First-principles data

Calculations on interstitial K in Ga7AlAs8 (F-43m) (an ordered alloy) with DFT (r2SCAN) yield a Bader charge of the K atom (defect charge +1) of 0.61 e. With DFT (r2SCAN), we obtain for interstitial potassium in B-niobium(V) oxide a Bader charge of the K atom (defect charge +1) of 0.77 e.